r²SCAN predicts that the F-O pair (F off-centre on a vacant Si site and O off-centre on a vacant Ni site) in NiSi (nickel monosilicide) in Pnma, orthorhombic (MnP type structure, 96-site supercell, 4.93 Å apart, on lattice sites 3.75 Å apart, sharing no host neighbours, F beside 3 Ni, O beside 3 Si) has a change in relaxation volume upon pair formation of 0.4 Å3, a maximum host-atom displacement of 0.35 Å, a net Bader charge of fluorine of -0.74 e, a shortest fluorine-nickel distance of 2.01 Å, an off-center displacement of F of 0.65 Å and a net Bader charge of oxygen of -1.73 e. r2SCAN on HSE06 geometries gives Fe on Ga's site next to Li on Ga's site in β-Ga2O3 in C2/m (charge -1, spin 2, on the Ga site with 4 O at a mean 1.84 Å and the Ga site with 6 O at a mean 2.00 Å, about C1 symmetry, nucleus: Ga with 6 O at 1.93 to 2.07 Å, 3.03 Å from the atom with the most spin) (remark: the isotropic part lacks core polarization; in a test radical the isotropic part was over 25% off the all-electron value) a ⁶⁹Ga isotropic hyperfine coupling of 16.2 MHz and a ⁶⁹Ga anisotropic hyperfine parameter b (A∥ = a + 2b) of 1.52 MHz. ωB97M-V/SMD//B3LYP-D4 predicts that W-O bond breaking by acid hydrolysis (H3O⁺, aqueous) in the WO2(OH)-OWO2OH cluster model of WO3 (1 additional explicit water molecule(s), etchant 1 mol/L, hydrolysis pathway) (remark: this method missed its lab check; includes the metal's uptake of water; the metal may hold too few waters; with so few waters the separated reactants lie too high, so the etchant seems too reactive; forms with a further bridge, which can be much lower, were left out) has a G_rel of the reactant complex (RC) at 25 °C, with the infinitely separated reactants set to zero of 0.5 kJ/mol and a product-complex free energy at 25 °C, referenced to the free reactants of 43.3 kJ/mol. RPBE on r2SCAN geometries gives one impact of a neutral 25 eV Ar atom on Si(100)(2×1)-Cl, one Cl per dimer atom, with F substituted for Cl at 6.8 nm⁻² (normal incidence, aimed 0.1 Å from the highest Si atom, on a line passing 0.59 Å from an F 1.5 Å above the top and 0.10 Å from an Si at the top, slab at 0 K, at the moment of greatest force on the projectile) (remark: not checked against measurements; one trajectory, not a mean) an E_pot relative to the resting slab plus the isolated projectile of 8.77 eV. rev-vdW-DF2 predicts that a single Zn adatom on hydroxylated monoclinic HfO2(-111), with 2.3 terminal OH and 2.3 bridging OH per nm² (no chemical reaction with the support) (remark: the same calculation in r2SCAN+rVV10 missed its lab check) has a single-atom adsorption strength relative to the gas-phase atom (higher = more strongly bound) of 0.29 eV. DD-PBE0 on HSE06 geometries predicts that a nearest-neighbor Hf_Zr–C_O pair in monoclinic zirconium oxide (charge -1, spin 1/2, on the O site with 4 Zr at a mean 2.21 Å, about C1 symmetry, nucleus: O with 1 Hf at 2.15 Å and 3 Zr at 2.19 to 2.26 Å, 2.69 Å from the atom with the most spin) (remark: this charge is never the stable one) has a Fermi contact hyperfine coupling a_iso of ¹⁷O of -8.77 MHz, a uniaxial hyperfine constant b of the oxygen-17 nucleus (A∥ = a + 2b) of -5.05 MHz, a C_Q(¹⁷O) of -0.68 MHz and a N↑ − N↓ in the atom's Voronoi cell of 0.032 electrons. HSE06 gives an O atom (bonded to 3 Al at 1.79 to 1.85 Å; 2.5 Å from the defect's centre; 1.0 Å into the amorphous Al2O3 from the interface at the N face (000-1) of GaN) at an N vacancy (charge +3; 0.9 Å into the GaN from the interface at the N face (000-1) of GaN) in a stack of Al2O3-covered GaN(0001) (remark: one small model of the interface; the glass has partly ordered) an IAO partial charge on O in the ground state of -0.88 e. collision-limit rate theory on ωB97M-V//ωB97X-D3(BJ) gives HfHI3 + H2 → HfH2I2 + HI (gas-phase protonolysis) (remark: this method missed its lab check on rates; no saddle was found, and the real rate may be far lower) a log10 of an upper limit on the rate constant (cm³ molecule⁻¹ s⁻¹) at 100 °C in the high-pressure limit of -32.7, a log10 of an upper limit on the rate constant (cm³ molecule⁻¹ s⁻¹) at 200 °C in the high-pressure limit of -27.3, a log10 of an upper limit on the rate constant (cm³ molecule⁻¹ s⁻¹) at 300 °C in the high-pressure limit of -23.7 and a log10 of an upper limit on the rate constant (cm³ molecule⁻¹ s⁻¹) at 400 °C in the high-pressure limit of -21.3.